Calculated properties

ordered In0.5Ga0.5P0.5As0.5 (space group No. 17) was studied in vdW-DF3-opt2, where its volume equals 24 Å³/atom.
GaSc2N3 (space group No. 10) was studied in DFT (r2SCAN), where its volume equals 11 Å³/atom.
TaZrB4 (space group No. 191) (1 + 1 superlattice) was studied in GAM, where its density of states within about 0.4 eV of the Fermi level equals 0.203 states/eV per atom, its Drude plasma energy (mean over directions) equals 7.548 eV, its Drude plasma energy (in the basal plane) equals 7.655 eV, its Drude plasma energy (along c) equals 7.327 eV, its resistivity times mean free path, ρλ (mean over directions) equals 8.737 10⁻¹⁶ Ω m² and its resistivity times mean free path, ρλ (in the basal plane) equals 8.514 10⁻¹⁶ Ω m².
Within sX-LDA, KSbTe2 (space group No. 99) is found to have a volume of 37 Å³/atom.
Hf3PtS3Se5 (space group P3m1) (+2% biaxial strain in the (0001) plane) was studied in r²SCAN+rVV10 (remark: without LO-TO splitting), where its highest zone-center phonon frequency equals 311 cm-1.
Within PBEsol+D3(BJ), Ga5P4As (space group Imm2) is found to have a hole mass (harmonic mean over directions) of 0.202 m_e.
Within DFT-PBEsol, Sb2SO6 (space group C2/c) is found to have a static dielectric constant of 19.
Within DFT (LDA), V5Fe (space group P4/mmm) is found to have a density of states within about 0.2 eV of the Fermi level of 0.927 states/eV per atom.
PbSi2Ge2 (space group No. 8) was studied in SOGGA, where its formation energy equals 0.2 eV/atom.
Ga2In2N3As (space group No. 156) was studied in hybrid DFT (HSE06) (remark: without LO-TO splitting), where its highest zone-center phonon frequency equals 642 cm-1.
NbFeNiSi2 (space group I-4m2) was studied in MACE-MPA-0 (machine-learned potential) (remark: without LO-TO splitting), where its highest zone-center phonon frequency equals 506 cm-1.
Al3Zn2IrY3 (space group No. 189) was studied in DFT-PBEsol, where its lowest optical phonon at the zone centre (negative if imaginary) equals 96.38 cm⁻¹, its resistivity from phonons at 300 K (in the basal plane) equals 70.53 μΩ cm, its resistivity from phonons at 300 K (along c) equals 55.57 μΩ cm, its electron-phonon coupling constant λ equals 0.831 and its electrons' mean free path at 300 K equals 2.491 nm.